Calculated properties

r2SCAN molecular dynamics predicts that one impact of a neutral 50 eV Ar atom on clean Si0.5Ge0.5(100)-p(2×2) surface with buckled dimers (normal incidence, aim offset 0.1 Å from the highest Si atom, miss distances 0.10 Å from Si at 0.9 Å depth and 1.97 Å from Ge at 3.1 Å depth, slab 0 K, depth below the host's highest atom, negative above) (remark: one trajectory, not a mean) has a potential energy gained by the system at time 31.1 fs of 8.70 eV, a potential energy gained by the system at time 55.5 fs of 17.77 eV, a potential energy gained by the system at time 109.6 fs of 27.81 eV, a potential energy gained by the system at time 160.9 fs of 28.56 eV, a potential energy gained by the system at time 228.9 fs of 26.86 eV and a potential energy gained by the system at time 288.9 fs of 23.24 eV.

r2SCAN predicts that substitutional Au next to Mn in an interstitial position in diamond cubic Si (space group Fd-3m) (overall spin moment 3 μB when the defect charge is +1, 4 μB when it is 0) (remark: may be a broken-symmetry spin state; such values missed their lab check) has an emission FWHM at 0 K for electron capture in charge state +1 of 0.05 eV and a full width at half maximum of the emission band at 0 K for hole capture at charge 0 of 0.09 eV.

HSE06 predicts that an O vacancy with one H 3.9 Å away (charge 0; as H on metal; the missing O was bonded to 1 In and 3 Zn; the metals nearest to the vacant site are In at 1.9 Å, Zn at 1.9 Å, In at 2.4 Å, In at 2.6 Å and Zn at 3.2 Å) in amorphous In-Zn oxide (In:Zn = 1:2) (remark: not checked against measurements; a learned potential made the glass; it may ionize in a larger cell) has a relative energy referenced to the average of the two adjacent charge states (if positive, not stable at any Fermi level) of 1.15 eV.

PBEsol gives carbon volume diffusion in crystalline fcc gold (remark: the same calculation in r2SCAN missed its lab check) a ΔE_m, C interstitial of 0.52 eV.

r2SCAN predicts that an In atom (with a share of the trapped electrons; neighbours O at 2.10, 2.15, 2.22 and 2.37 Å; nearest metal Zn at 2.77 Å; 1.71 Å from the defect) at an O vacancy (charge 0; the missing O was bonded to 2 In, 1 Ga and 1 Zn; nearest metals In at 1.7 Å, Zn at 1.9 Å, Ga at 2.1 Å, In at 2.7 Å and Zn at 3.7 Å) in amorphous In-Ga-Zn oxide (In:Ga:Zn = 2:1:3) (remark: not checked against measurements; a learned potential made the glass; with the core hole its sign may differ) has an initial-state In 1s core-level binding energy shift relative to the In average in the defect-free film of 0.20 eV and an initial-state indium 1s core-electron binding energy minus that of the same atom without the defect of 0.20 eV.

PBEsol predicts that polar orthorhombic (Pca21) HfO2 with Be on 3.12% of the cation sites and compensating vacancies on 1.56% of the O sites (coherent with the (001) plane of the polar phase at +2% biaxial strain, in its own most stable orientation, one SQS supercell (Hf31BeO63)) (remark: not checked against measurements) has an energy relative to the polar orthorhombic Pca2_1 film of -4.3 meV per formula unit.

r2SCAN+rVV10 predicts that the band of the symmetric Mo-F stretch of F bonded to three Mo (2 modes per cell) at the reacting site before the step WF4* → WF3* + F* (earlier: WF6 dissociates at its bond to F, then the fragment gives F to the face) on pristine Mo(110) (slab model with a cell area of 1.1 nm²) has a d_avg of the bonds involved in the stretching mode of 2.177 Å and a Cartesian interatomic force constant along the bond of 5.9 eV/Å².

binary-encounter-Bethe (BEB) theory on Hartree-Fock orbitals with an ωB97M-V threshold predicts that gaseous PH2(OEt) (name: ethoxyphosphine) (remark: this method missed its lab check) has a peak value of the total electron ionisation cross-section Q_ion of 10.6 Å².

RPBE ΔSCF on r2SCAN+rVV10 geometries gives a Mo atom (bonded to 4 Ta of the surface) of reacted MoCl5 (split into Mo (on Ta) and 5 × Cl (on Ta)) on bare Ta(110) surface (θ = 0.81 nm⁻²) (remark: not checked against measurements; other products may be lower; less sure for a transition metal in a compound) a vacuum-referenced Mo 3d5/2 binding-energy shift from Mo bonded to 6 C in gas-phase molybdenum hexacarbonyl (using the adsorbate-free surface's work function) of -3.34 eV.

PBEsol on HSE06 geometries gives Y replacing Hf next to Li in an interstitial position in monoclinic HfO2 (charge -1, spin 1/2, about C1 symmetry, nucleus: Hf with 7 O at 2.08 to 2.26 Å, 3.21 Å from the atom with the most spin) (remark: this charge is never the stable one) an atomic spin population (Voronoi partitioning) of 0.137 electrons.

r2SCAN+rVV10 predicts that ClF3 on the GaN(0001) surface with 3/4 ML OH and 1/4 ML H2O on the top Ga atoms (molecularly adsorbed at 0.95 per nm²) (remark: the slab has an unscreened polarization field; the surface is metastable, as it has a lower form; at best metastable, as a reacted form is lower in r2SCAN+rVV10) has a shortest adsorbate–surface Cl–O distance of 2.04 Å, a shortest O-H···F hydrogen bond length, from surface H to acceptor F of 1.49 Å and a largest adsorption-induced change in Cl-F bond length of 0.264 Å.

ωB97M-V/SMD//B3LYP-D4 with 12 explicit outer waters and a learned potential's vibrations predicts that the aqueous conversion of [La(C6H5O7)(OH)(H2O)5]⁻ (dodecahedral, singlet, ligand bound by 2 carboxyl O, protonated at alcohol O) to [La(C6H5O7)(OH)(H2O)3]⁻ (capped octahedral, singlet, ligand bound by 1 alcohol OH and 2 carboxyl O, protonated at coordinated alcohol O) (balanced by liquid water; ligand, in any protonation state: citrate) (remark: not checked against measurements; unsure by about 10 kJ/mol) has a standard free energy change ΔG° at 25 °C of 12.0 kJ/mol.

ωB97X-D3(BJ) gives the product complex of the gas-phase ligand exchange Rh(C2H4)2(acac) + GeH4 → RhH(C2H4)2 + GeH3OC(CH3)(CHC(CH3)(O)) (singlet; acac: acetylacetonate) a Ge-O internuclear distance for the bond formed in going from reactants to products of 1.84 Å and a Mayer bond order for the germanium–oxygen bond established in the course of the reaction of 0.92.

HSE06 on r2SCAN geometries gives an In atom (bonded to 5 O; to 6 O without the defect; 3.01 Å from the defect) at interstitial H (charge -1; as a hydroxyl; nearest metals Ga at 2.3 Å, Ga at 2.4 Å, In at 2.7 Å, In at 2.8 Å and In at 3.0 Å) in amorphous phase of In-Ga-Zn-O with 2:3:1 cation stoichiometry (remark: such values missed their lab check, which had only other elements; a learned potential made the glass; metals trap two of the electrons, and in HSE06 such forms are almost never as stable as charge +1; includes a lasting rearrangement of the glass) a ¹¹⁵In NMR quadrupolar coupling parameter C_Q of 349 MHz.

r2SCAN gives Au on Ti's site in amorphous Ru50Ti50 (mean over sites) (remark: this method missed its lab check; a learned potential made the glass; only 1 site gave a value; sites were chosen for an easy hop of the host's atom) a vacancy-hop activation energy relative to Ti self-diffusion (migration barrier difference minus binding energy) of -0.31 eV.

HSE06 ΔSCF on r2SCAN geometries gives a hydroxyl's O at interstitial H (charge +1) in amorphous In2O3 (remark: a learned potential made the glass; some sites aren't minima in HSE06; some sites include a lasting rearrangement of the glass) an O 1s XPS BE shift variability between sites (1 SD, n = 29) of 0.38 eV.